Within PET-OMat-S (machine-learned potential), L12 Pt3Pb (Pm-3m) is found to have a bulk modulus K of 173 GPa.
Zn$_3$LaSi (Fmm2, No. 42) was studied in PBEsol, where its bulk modulus K equals 89 GPa.
Within PET-OMAD-S (machine-learned potential), In$_5$Tl$_3$Te$_4$ (P3m1, No. 156) is found to have a bulk modulus K of 26 GPa.
Within PBEsol, PtIrBa$_2$Ge (P4/nmm, No. 129) is found to have a bulk modulus K of 54 GPa.
Within rVV10, PtSe$_2$Br$_2$ (C2/m, No. 12) is found to have a bulk modulus K of 34 GPa.
Within PBEsol, Ag$_3$Ti$_3$S$_8$ (R$\bar{3}$m, No. 166) is found to have a bulk modulus K of 84 GPa.
Sn$_3$FeLa (I4mm, No. 107) was studied in PBEsol, where its bulk modulus K equals 82 GPa.
Tl$_2$PdBr$_6$ (Fm$\bar{3}$m, No. 225) was studied in PBEsol, where its bulk modulus K equals 22 GPa.
ScMnRh2 (Fm-3m) was studied in r2SCAN, where its bulk modulus K equals 158 GPa.
Ni$_5$Rh$_6$ (P$\bar{1}$, No. 2) was studied in MACE-MPA-0 (machine-learned potential), where its bulk modulus K equals 230 GPa.
Within PET-OMat-S (machine-learned potential), MgScCuZn (F-43m) is found to have a bulk modulus K of 73 GPa.
YSc3Al4O12 (Pm) was studied in r2SCAN, where its bulk modulus K equals 224 GPa.
ZnCo$_2$RhSc$_4$ (R$\bar{3}$m, No. 166) was studied in PET-OMat-S (machine-learned potential), where its bulk modulus K equals 104 GPa.
NiNbSi (P4/nmm, No. 129) was studied in MACE-MPA-0 (machine-learned potential), where its bulk modulus K equals 208 GPa.
TcRbCs$_2$O$_4$ (I$\bar{4}$2m, No. 121) was studied in SG4, where its bulk modulus K equals 24 GPa.
FePt4Ni3 (I4/mmm) was studied in PET-OMat-S (machine-learned potential), where its bulk modulus K equals 121 GPa.
Zr$_2$HfBa$_2$O$_8$ (C2/m, No. 12) was studied in r2SCAN, where its bulk modulus K equals 110 GPa.
Ca$_4$N$_2$ClI (R$\bar{3}$m, No. 166) was studied in PBEsol, where its bulk modulus K equals 60 GPa.
Th4CuAg3As4O4 (I-42m) was studied in MACE-MPA-0 (machine-learned potential), where its bulk modulus K equals 110 GPa.
Within EAM (force field), Ta8Ni (I4/mmm) is found to have a bulk modulus K of 170 GPa.
IrPd$_3$Yb$_2$ (R$\bar{3}$m, No. 166) was studied in SevenNet-l3i5 (machine-learned potential), where its bulk modulus K equals 128 GPa.
Within PET-OMat-S (machine-learned potential), Zn$_3$Cd$_2$Se$_2$Te$_3$ (Cm, No. 8) is found to have a bulk modulus K of 43 GPa.
Within PET-OMat-S (machine-learned potential), Al$_4$Co$_3$ (R$\bar{3}$m, No. 166) is found to have a bulk modulus K of 145 GPa.
Within r2SCAN, MgZr5ScSn (Amm2) is found to have a bulk modulus K of 88 GPa.